DFT results

compound, space group, case, functional, remark, ΔE_sub [eV]
ZrTa3Ga2, Fmm2, "Sn substituting for Ta (next to 4 Ga, 8 Ta and 3 Zr), 1 in 18", r2SCAN+SOC, doubtful: it includes the strain energy of another functional's geometry, 1.12
orthorhombic Zn₂InPN₄, Pmn2₁, "indium-site mercury, 1 of 4 replaced", LDA, doubtful: it includes the strain energy of another functional's geometry, 3.05
triclinic Hf₂Zr₂C₃, P-1, "carbon-site nitrogen (next to 3 Hf and 3 Zr), 1 of 12 replaced", MACE-MPA-0 (machine-learned potential), -, -1.72
C54-titanium disilicide, -, "silicon-site tungsten, 1 of 24 replaced", HSE06, -, 2.20